When substitutional iron on the vanadium site (Fe$_\text{V}$) in D022 vanadium trialuminide (I4/mmm, #139) (1 in 9) is calculated with HSE06 hybrid DFT, the near-Fermi-level density of states (DOS, window half-width ≈ 0.4 eV) is 0.105 states/eV per atom, the degree of spin polarisation around E$_{F}$ is 24.82 %, the total magnetization of the cell is 2.322 μ_B and the largest single-site spin moment (m$_{max}$) is 2.808 μ_B.
We ran r²SCAN+rVV10 on substitutional magnesium on the cobalt site (Mg$_\text{Co}$) in Co$_{2}$HfSi$_{2}$ (I4/mmm, #139) (1 in 10) and found that its near-Fermi-level density of states (DOS, window half-width ≈ 0.4 eV) is 0.486 states/eV per atom.
When Sc2CuAg3 (P4mm) is calculated with HSEsol, the near-Fermi-level density of states (DOS, window half-width ≈ 0.4 eV) is 0.299 states/eV per atom.
When TaMoS3Te (Imm2) is calculated with vdW-DF2, the near-Fermi-level density of states (DOS, window half-width ≈ 0.4 eV) is 0.334 states/eV per atom.